DFT results

When an O atom (bonded to 2 In and 1 Ga; 3.12 Å from the defect) at an O vacancy (charge +2; the missing O was bonded to 2 In and 1 Ga; nearest metals In at 2.4 Å, Ga at 2.5 Å, In at 2.6 Å, Ga at 3.2 Å and In at 3.4 Å) in InGaZnO4 in a low-density amorphous state at 5.24 g/cm³ is calculated with DFT (r2SCAN) (remark: such values missed their lab check; a learned potential made the glass), the quadrupole coupling C_Q of ¹⁷O is 4.98 MHz and the field-gradient asymmetry η is 0.77.